DFT results

Task: estimate the harmonic transition-state theory on r2SCAN+rVV10//rev-vdW-DF2 result for ring opening of adsorbed cyclo[CCCH(O)CHCHCH] to CCHCHCHCH(C)O* on Ru(10-15) (remark: the same calculation in rev-vdW-DF2 missed its lab check on barriers).
Answer: log10(k_1/s⁻¹), forward step, T = 200 °C 6.1, log10(k_1/s⁻¹), forward step, T = 300 °C 7.3, log10(k_1/s⁻¹), forward step, T = 400 °C 8.2 and base-10 logarithm of the reverse reaction rate constant in s⁻¹ at 300 °C 3.2

Task: estimate the harmonic transition-state theory on r2SCAN+rVV10//rev-vdW-DF2 result for the reaction Si(CH3)2(OH)* → Si(CH3)2* + OH* on Mo(110) (remark: the same calculation in rev-vdW-DF2 missed its lab check on barriers).
Answer: log10(k_1/s⁻¹), forward step, T = 200 °C 8.2, log10(k_1/s⁻¹), forward step, T = 300 °C 9.1, log10(k_1/s⁻¹), forward step, T = 400 °C 9.8 and log10 of the reverse reaction rate per site in s⁻¹ at unit coverages and 300 °C 6.6